Simulation summary

Compound & Symmetry & Theory & Result \\
\hline
Be2AlB2 & I4/mmm & r2SCAN, from the optical spectrum & intraband plasma energy ħω_p 8.26 eV \\
Ca$_{2}$MgPd$_{2}$ & Immm & DFT-r2SCAN & intrinsic resistivity at 300 K 7.3 μΩ-cm \\
Sc$_{3}$SnN & Pm$\bar{3}$m & isotropic Eliashberg theory in PBEsol & isotropic Eliashberg T$_{c}$ 0.2 K \\
I-Cu$_{2}$WSe$_{4}$ & - & DFT-r2SCAN & electron density-of-states effective mass 3.43 m_0; smallest principal value of the conduction-band effective mass tensor 1.58 m_0; largest principal value of the conduction-band effective mass tensor 2.08 m_0; vertical energy gap from the conduction band edge to the next band up 0.01 eV; hole density-of-states effective mass (r2SCAN) 2.97 m_0; minimum eigenvalue of the hole effective-mass tensor 0.80 m_0 \\